{"compound": "Ti2Ca2O5", "space_group": "P4/mmm", "method": "DFT-PBEsol", "E_f [eV/atom]": -2.98}
{"compound": "ZrTaCSn", "space_group": "P3m1", "system": "P3m1 atomic arrangement with 33% mixed pairs", "method": "BLYP", "remark": "doubtful: it includes the strain energy of another functional's geometry", "E_f [eV/atom]": -0.50}
{"compound": "MoNb2N3", "space_group": "I4/mmm", "method": "PET-OMat-S (machine-learned potential)", "E_f [eV/atom]": -0.66}
{"compound": "IrHf3", "space_group": "Pm-3n", "method": "MACE-MPA-0 (machine-learned potential)", "E_f [eV/atom]": -0.41}
{"compound": "GaAlAgLiS4", "space_group": "I-4", "method": "DFT-r2SCAN", "E_f [eV/atom]": -1.07}
{"compound": "Sr6CTeCl6", "space_group": "P4/mmm", "method": "WC", "E_f [eV/atom]": -1.89}
{"compound": "ordered In0.125Ga0.375Al0.5P", "space_group": "R3m", "method": "DFT-HSE06", "E_f [eV/atom]": -0.58}
{"compound": "AuCoS2", "space_group": "P63/mmc", "method": "MACE-MPA-0 (machine-learned potential)", "E_f [eV/atom]": -0.31}